Computed values

With ωB97M-V/SMD//B3LYP-D4, we obtain for solution-phase Si–Br scission by HF (halogen-etched silicon model cluster Si(SiH3)3–Br, water as solvent) (microsolvated by 3 extra waters, 1 mol/L etchant, associative route) (remark: this method missed its lab check; no saddle was found, so a constrained structure stands in for it) a TS2 electronic energy (Si-Br bond breaks, vs. free reactants) of -15.5 kJ mol⁻¹.

With ωB97M-V/SMD//B3LYP-D4, we obtain for the aqueous cleavage of the Si-Si bond of Si(SiH3)(SnH3)(OH)-SiH3 (a cluster model of SiGeSn) by HF (3 further explicit waters, etchant at 1 mol/L, associative path) (remark: this method missed its lab check; a structure keeps a stray imaginary mode) an electronic energy of the second transition state relative to the separated reactants (Si-Si breaks and 2 H transfers) of 39.4 kJ/mol.

Calculations on the aqueous cleavage of the Ge-O bond of GeH(GeH3)2-OH (a cluster model of germanium) by HCl (3 further explicit waters, etchant at 1 mol/L, its parts already together, associative path) with ωB97M-V/SMD//B3LYP-D4 (remark: this method missed its lab check; no saddle was found, so a constrained structure stands in for it) yield a TS2 electronic energy (Ge-O bond breaks, vs. free reactants) of -59.0 kJ mol⁻¹.

With ωB97M-V/SMD//B3LYP-D4, we obtain for the aqueous cleavage of the B-O bond of [B(OH)F2-OSiH3]⁻ (a cluster model of borosilicate glass) by H3PO4 (dissociative route in 1 M etchant with 3 extra explicit solvent waters) (remark: this method missed its lab check; no saddle was found, so a constrained structure stands in for it) an electronic energy change from the separated reactants to the second transition state, in which a new B–O bond is formed of 4.2 kJ mol⁻¹.

Calculations on the aqueous oxidation of the Si-H bond of Si(SiH3)3-H (a cluster model of silicon) by HO2⁻ (3 further explicit waters, etchant at 1 mol/L, multistep oxidation) with ωB97M-V/SMD//B3LYP-D4 (remark: this method missed its lab check; probably too high, as this functional overestimates saddles with a long O-O bond) yield an electronic energy of the second transition state relative to the separated reactants (H-O forms, Si-H breaks, O-O breaks and H transfer) of 39.7 kJ/mol.

With ωB97M-V/SMD//B3LYP-D4, we obtain for H3O⁺-assisted hydrolysis of InCl2(H2O)–AsH2 (a cluster mimicking InAs) at the In–As bond in water (1 M etchant, +3 explicit H2O, hydrolytic cleavage) (remark: this method missed its lab check; the vibrations don't confirm a saddle; includes the metal's uptake of water; the metal may hold too few waters) a TS2 electronic energy (In-As bond breaks, vs. free reactants) of -30.8 kJ mol⁻¹.

Calculations on the aqueous cleavage of the Si-Ge bond of SiH(GeH3)(SiH3)-GeH3 (a cluster model of SiGe) by HF2⁻ (3 further explicit waters, etchant at 1 mol/L, associative path) with ωB97M-V/SMD//B3LYP-D4 (remark: this method missed its lab check; no saddle was found, so a constrained structure stands in for it) yield a TS2 electronic energy (Si-Ge bond breaks, vs. free reactants) of 40.6 kJ mol⁻¹.

Calculations on the aqueous cleavage of the Ge-Si bond of Ge(OSiH3)(SiH3)2-SiH3 (a cluster model of SiGe under its native oxide) by OH⁻ (3 further explicit waters, etchant at 1 mol/L, associative path) with ωB97M-V/SMD//B3LYP-D4 (remark: this method missed its lab check; no saddle was found, so a constrained structure stands in for it) yield a TS2 electronic energy (Ge-Si bond breaks, vs. free reactants) of 39.0 kJ mol⁻¹.

With ωB97M-V/SMD//B3LYP-D4, we obtain for the oxidation of the Ge-H bond in the SiGe cluster model Ge(SiH3)2F-H by aqueous peracetic acid (3 more waters included explicitly, 1 mol dm⁻³ etchant, oxidation proceeds stepwise) (remark: this method missed its lab check; probably too high, as this functional overestimates saddles with a long O-O bond) an electronic energy of the second transition state relative to the separated reactants (Ge-O forms, H-O forms, Ge-H breaks and O-O breaks) of 76.7 kJ/mol.

Calculations on HCl-mediated Ge–O bond cleavage of GeH3-OH in water (3 more waters included explicitly, 1 mol dm⁻³ etchant with its components already associated, proceeds associatively) with ωB97M-V/SMD//B3LYP-D4 (remark: this method missed its lab check; no saddle was found, so a constrained structure stands in for it) yield a TS2 electronic energy (Ge-O bond breaks, vs. free reactants) of -36.8 kJ mol⁻¹.

Calculations on oxidative attack by peroxyacetic acid on the Ge–H bond of Ge(OH)3-H in aqueous medium (3 more waters included explicitly, 1 mol dm⁻³ etchant, oxidation proceeds stepwise) with ωB97M-V/SMD//B3LYP-D4 (remark: this method missed its lab check; probably too high, as this functional overestimates saddles with a long O-O bond) yield an electronic energy of the second transition state relative to the separated reactants (H-O forms, Ge-H breaks and O-O breaks) of 75.5 kJ/mol.

Calculations on the wet-etch step in which aqueous F⁻ breaks the SiH(OH)-Si bond on a Si(100)-like edge of the H-capped Si10 cage (microsolvated by 3 extra waters, 1 mol/L etchant, associative route) with ωB97M-V/SMD//B3LYP-D4 (remark: this method missed its lab check; no saddle was found, so a constrained structure stands in for it) yield an Eel(TS2, Si–Si breaking) − Eel(separated reactants) of -35.6 kJ mol⁻¹.

Calculations on the aqueous cleavage of the B-O bond of BF2-OSi(OH)3 (a cluster model of borosilicate glass) by HF (3 further explicit waters, etchant at 1 mol/L, associative path) with ωB97M-V/SMD//B3LYP-D4 (remark: this method missed its lab check; no saddle was found, so a constrained structure stands in for it) yield an electronic energy of TS2 (B-O bond cleavage and H transfer) relative to the separated reactants of -17.1 kJ mol⁻¹.

Calculations on the oxidation of the Ge–Ge bond in the germanium cluster model Ge(OH)3–GeH3 by HO2⁻ in aqueous solution (3 more waters included explicitly, 1 mol dm⁻³ etchant, oxidation proceeds stepwise) with ωB97M-V/SMD//B3LYP-D4 (remark: this method missed its lab check; probably too high, as this functional overestimates saddles with a long O-O bond) yield an electronic energy of the second transition state relative to the separated reactants (Ge-O forms, Ge-Ge breaks, O-O breaks and 2 H transfers) of 9.8 kJ/mol.

With ωB97M-V/SMD//B3LYP-D4, we obtain for the aqueous cleavage of the Si-Ge bond of Si(OSiH3)(GeH3)2-GeH3 (a cluster model of SiGe under its native oxide) by F⁻ (microsolvated by 3 extra waters, 1 mol/L etchant, associative route) (remark: this method missed its lab check; no saddle was found, so a constrained structure stands in for it) a TS2 electronic energy (Si-Ge bond breaks, vs. free reactants) of -19.2 kJ mol⁻¹.

Calculations on the H2O2-induced oxidation in water of the In–N linkage in an In(OH)2(H2O)–NH2 cluster representing InN (3 more waters included explicitly, 1 mol dm⁻³ etchant, oxidation proceeds stepwise) with ωB97M-V/SMD//B3LYP-D4 (remark: this method missed its lab check; probably too high, as this functional overestimates saddles with a long O-O bond; includes the metal's uptake of water; the metal may hold too few waters) yield an electronic energy of the second transition state relative to the separated reactants (In-O forms, N-O forms, In-N breaks and O-O breaks) of 75.5 kJ/mol.

With ωB97M-V/SMD//B3LYP-D4, we obtain for the acid hydrolysis of the Si–C bond in Si(CH2SiH3)2F-CH2SiH3 (a cluster model of SiC or SiCO) by H3O⁺ in aqueous solution (direct reaction in 1 M etchant without forming an adduct, 3 extra explicit solvent waters) (remark: this method missed its lab check; no saddle was found, so a constrained structure stands in for it; probably too high, as the hydronium must stay beside the bond) an electronic energy of the second transition state relative to the separated reactants (Si-O forms, Si-C breaks and H transfer) of 107.4 kJ/mol.